DFT results

elementary step RhO(CH<sub>2</sub>CHCH<sub>2</sub>)* + * → Rh(CH<sub>2</sub>CHCH<sub>2</sub>)* + O* on Rh(211); r²SCAN+rVV10//rev-vdW-DF2 (remark: the same calculation in rev-vdW-DF2 missed its lab check; the slab's lower magnetic state isn't used); reaction barrier measured from the adsorbed reactant: 0.58 eV
Mo(CO)₆* dissociation to Mo(CO)₅* + CO* on CO-precovered Mo(110) (9.1 CO nm⁻²), slab cell with a surface area of 1.75 nm²; optB88-vdW//rev-vdW-DF2 (remark: the same calculation in rev-vdW-DF2 missed its lab check on clean surfaces' barriers); reaction barrier measured from the adsorbed reactant: 0.58 eV; saddle-point energy with respect to the gaseous reactant: -1.82 eV; transition-state destabilization relative to the clean surface, both energies referenced to the gas (positive = less stable): 2.55 eV
carbon-depositing step CCHCHCC* → CCHCHC* + C* on the (10-11) face of ruthenium; optB88-vdW//rev-vdW-DF2 (remark: the same calculation in rev-vdW-DF2 missed its lab check); reaction barrier measured from the adsorbed reactant: 0.93 eV
elementary step SiBr<sub>3</sub>I* + * → SiBr<sub>3</sub>* + I* on NbSi<sub>2</sub>(10-12) with Si termination; r²SCAN+rVV10//rev-vdW-DF2 (remark: the same calculation in rev-vdW-DF2 missed its lab check); reaction barrier measured from the adsorbed reactant: 0.24 eV; saddle-point energy with respect to the gaseous reactant: -0.42 eV
decomposition of adsorbed Co(PF<sub>3</sub>)<sub>4</sub> to adsorbed Co(PF<sub>3</sub>)<sub>3</sub> and adsorbed PF<sub>3</sub> on Al/Co-terminated CoAl(110); RPBE//rev-vdW-DF2; reaction barrier measured from the adsorbed reactant: 0.04 eV
surface reaction CH<sub>3</sub>F(a) → CH<sub>3</sub>(a) + F(a) on the Si termination of hexagonal MoSi<sub>2</sub>(10-11); rev-vdW-DF2 (remark: this method missed its lab check); reaction barrier measured from the adsorbed reactant: 0.73 eV; saddle-point energy with respect to the gaseous reactant: 0.49 eV
SiH<sub>2</sub>N(CH<sub>3</sub>)<sub>2</sub>(ads) → SiHN(CH<sub>3</sub>)<sub>2</sub>(ads) + H(ads) on NiSi(010) (Ni/Si termination, b < a < c); rev-vdW-DF2 (remark: this method missed its lab check); reaction barrier measured from the adsorbed reactant: 0.18 eV
the reaction SiBr2Cl* → SiBr2* + Cl* on Si-terminated C49-TiSi2(021) (axes a < c < b); rev-vdW-DF2 (remark: this method missed its lab check; the saddle has no imaginary mode on a rigid slab; the barrier may be too low, as DFT didn't follow the whole path); reaction barrier measured from the adsorbed reactant: 0.32 eV